r²SCAN+SOC run on Y2CuTe (Cmcm), (001) surface, 8.7 Å film finished: DOS near E_F (about ±0.2 eV) = 0.735 states/eV per atom
WC+SOC run on Sr3Rh4Zn2, (001)-oriented slab, about 8 Å thick (on the ordered crystal's own axes), with Pt for the outermost Rh (remark: doubtful) finished: DOS near E_F (about ±0.2 eV) = 0.756 states/eV per atom
DFT (r2SCAN) run on (001) Ni5Cu6 surface (C2/m), 10.7 Å film finished: DOS near E_F (about ±0.2 eV) = 1.063 states/eV per atom
DFT-PBEsol run on SrLaIr2Ge4 (Amm2) finished: DOS near E_F (about ±0.2 eV) = 0.496 states/eV per atom, G_Hill = 35.47 GPa, Hill-averaged Young's modulus = 95.46 GPa, Poisson's ratio (Voigt–Reuss–Hill average) = 0.346, speed of sound (longitudinal, polycrystalline) = 4.071 km s⁻¹, aggregate shear-wave velocity V_S = 1.977 km s⁻¹
hybrid DFT (HSE06) run on YAgAl (P-62m) finished: DOS near E_F (about ±0.2 eV) = 0.491 states/eV per atom
DFT (r2SCAN) run on (0001) TaAlSi surface (P3_212), 13.5 Å film finished: DOS near E_F (about ±0.2 eV) = 0.464 states/eV per atom
HISS run on Hf6Sb2As, (10-10)-oriented slab, about 13 Å thick (on the ordered crystal's own axes), with Zr for the outermost Hf finished: DOS near E_F (about ±0.2 eV) = 0.470 states/eV per atom
optB86b-vdW run on (100) Pd4Si surface (P4/nbm), 11.0 Å film finished: DOS near E_F (about ±0.2 eV) = 0.427 states/eV per atom